Computed values

According to RPBE on rescaled rev-vdW-DF2 geometries, an H-atom adlayer on Al3Ti(110) (Al-terminated) (10.0 H atoms/nm²) (remark: the same calculation in rev-vdW-DF2 missed its lab check on pure metals) has an E_ads per H atom (reference ½ H2 gas, exothermic < 0) of 0.04 eV.